Simulation summary

compound, symmetry, case, functional, remark, result
Sr2LaAlO5, Pbcm, -, r2SCAN, -, net spin moment 0.0 μB/atom
NiGaMoO4, Imma, -, r2SCAN+U, -, largest site-resolved magnetic moment 1.70 Bohr magnetons; saturation magnetization 0.00 T; energy gain of the FM state over the most stable alternative spin configuration -97 meV per magnetic atom
ThFe2GeC, Cmcm, "double counting: fixed, bands: pbesol, kelvin: 600", PBEsol+DMFT at 600 K with a fixed double counting, -, "minimum of the magnetic-ion character at the VBM and at the CBM (DMFT, 0 if gapless or if the gap is set by a wide band) 0.00 %"
Na2FeAlMo2O10, P-1, -, r2SCAN+U, -, net spin moment 0.0 μB/atom
CdI2-type silicon(IV) sulfide, -, -, HSE06, -, calculated direct band gap 2.85 eV
Mn4Ni2Cu2N, I4/mmm, -, r2SCAN, -, formation energy per atom -0.2 eV/atom
BaPt3O4, Pm-3n, -, r2SCAN, -, density 12.20 g cm⁻³; formation energy with respect to competing phases 172 meV/atom; cohesive energy (E_coh) 4.88 eV/atom; DOS(EF) 0.15 per eV per atom
NiGe6, R-3m, -, r2SCAN, -, volume 20 A^3/atom
CoZn, C2221, -, r2SCAN, -, formation energy per atom 0.0 eV/atom
ScCr2As2, P-3m1, -, r2SCAN+rVV10, the magnetic order is undecided, largest site-resolved magnetic moment 2.94 Bohr magnetons; saturation magnetization 0.00 T; abs((N_↑ − N_↓)/(N_↑ + N_↓)) at EF 22 %
FeGa3O6, P-6m2, -, r2SCAN+rVV10, -, largest site-resolved magnetic moment 3.50 Bohr magnetons; energy gain of the FM state over the most stable alternative spin configuration -453 meV per magnetic atom
Cd2AuSbS4, P-3m1, -, r2SCAN, -, formation energy per atom -0.5 eV/atom